Computed values

[PW6B95-D3(BJ)//ωB97X-D3(BJ)] vapor-phase oxidative addition (OA) step RhH(CO)3 + Cl2 → RhHCl2(CO)3 (remark: the same calculation in ωB97M-V missed its lab check on activation energies; spin-contaminated): Δ‡H at 298 K (singlet PES, referenced to separated reactants) = 72.5 kJ mol⁻¹
[CCSD(T)//ωB97X-D3(BJ)] reaction of SiCl4 with PH3 to form PH2SiCl3 and HCl in the gas phase (remark: the same calculation in ωB97M-V missed its lab check on activation energies): Δ‡H at 298 K (singlet PES, referenced to separated reactants) = 185.4 kJ mol⁻¹
[ωB97M-V//ωB97X-D3(BJ)] abstraction reaction AlH(CH3)2 + Br → AlH(CH2)(CH3) + HBr in the gas phase (remark: this method missed its lab check on activation energies; the saddle lies below the separated products): Δ‡H at 298 K (doublet PES, referenced to separated reactants) = 33.8 kJ mol⁻¹
[r²SCAN-D4//ωB97X-D3(BJ)] gas-phase abstraction Cu(dmap)_2 + OH → Cu(CH3N(CH3)CHCH(CH3)O)(dmap) + H2O, dmap = 1-dimethylamino-2-propoxide, dmap: 1-dimethylamino-2-propoxide (remark: the same calculation in ωB97M-V missed its lab check on activation energies; spin-contaminated): Δ‡H at 298 K (singlet PES, referenced to separated reactants) = -53.3 kJ mol⁻¹
[ωB97M-V//ωB97X-D3(BJ)] gas-phase protolysis WH(NH2)Cp2 + NH3 → W(NH2)2Cp2 + H2 (remark: this method missed its lab check on activation energies): Δ‡H at 298 K (singlet PES, referenced to separated reactants) = 177.2 kJ mol⁻¹
[PW6B95-D3(BJ)//ωB97X-D3(BJ)] Rh(CO)2 + GeH3Cl abstraction channel of the gas-phase RhCl(CO)2 + GeH3 reaction (remark: the same calculation in ωB97M-V missed its lab check on activation energies; the saddle lies below the separated products): Δ‡H at 298 K (doublet PES, referenced to separated reactants) = -91.3 kJ mol⁻¹
[PW6B95-D3(BJ)//ωB97X-D3(BJ)] gas-phase oxygen transfer WCp2 + N2O → WOCp2 + N2 (remark: the same calculation in ωB97M-V missed its lab check on activation energies; strong spin-orbit coupling is left out; a far lower saddle may exist): activation enthalpy at 298 K relative to the separated reactants on the triplet surface = 47.3 kJ mol⁻¹
[ωB97M-V//ωB97X-D3(BJ)] AlF2 + GeH3F abstraction channel of the gas-phase AlF3 + GeH3 reaction (remark: this method missed its lab check on activation energies; the saddle lies below the separated products): Δ‡H at 298 K (doublet PES, referenced to separated reactants) = 62.8 kJ mol⁻¹
[ωB97M-V//ωB97X-D3(BJ)] gas-phase oxidative addition Ru(tmm)(CO)2 + H2S → RuH(tmm)(SH)(CO)2, tmm: trimethylenemethane (remark: this method missed its lab check on activation energies): activation enthalpy at 298 K relative to the separated reactants on the triplet surface = 126.7 kJ mol⁻¹
[ωB97M-V//ωB97X-D3(BJ)] gas-phase oxidative insertion of Ir(Me-amd)(CO) into H2O to form IrH(Me-amd)(OH)(CO), Me-amd: N,N'-dimethylacetamidinate (remark: this method missed its lab check on activation energies): Δ‡H at 298 K (singlet PES, referenced to separated reactants) = -34.7 kJ mol⁻¹
[r²SCAN-D4//ωB97X-D3(BJ)] the gas-phase abstraction IrH(PF3)4 + NH2 → Ir(PF3)4 + NH3 (remark: the same calculation in ωB97M-V missed its lab check on activation energies; strong spin-orbit coupling is left out): Δ‡H at 298 K (doublet PES, referenced to separated reactants) = -16.1 kJ mol⁻¹
[PBE0-D3(BJ)//ωB97X-D3(BJ)] bimolecular gas-phase exchange Al(CH3)2Cl + SiF4 → Al(CH3)ClF + SiF3CH3 (remark: not checked against measurements): Δ‡H at 298 K (singlet PES, referenced to separated reactants) = 35.4 kJ mol⁻¹
[PW6B95-D3(BJ)//ωB97X-D3(BJ)] gas-phase ligand exchange Rh(Me-amd)(CO)2 + GeH4 → RhH(CO)2 + GeH3N(C(CH3)(NCH3))(CH3), Me-amd: N,N'-dimethylacetamidinate (remark: not checked against measurements; the saddle lies below the separated products): Δ‡H at 298 K (singlet PES, referenced to separated reactants) = 57.6 kJ mol⁻¹
[PBE0-D3(BJ)//ωB97X-D3(BJ)] the gas-phase abstraction ZrCl4 + GeH3 → ZrCl3 + GeH3Cl (remark: the same calculation in ωB97M-V missed its lab check on activation energies; the saddle lies below the separated products): Δ‡H at 298 K (doublet PES, referenced to separated reactants) = 38.3 kJ mol⁻¹
[PBE0-D3(BJ)//ωB97X-D3(BJ)] vapor-phase oxidative addition (OA) step CuI + CH3OH → CuH(CH3O)I (remark: the same calculation in ωB97M-V missed its lab check on activation energies): activation enthalpy at 298 K relative to the separated reactants on the triplet surface = 255.3 kJ mol⁻¹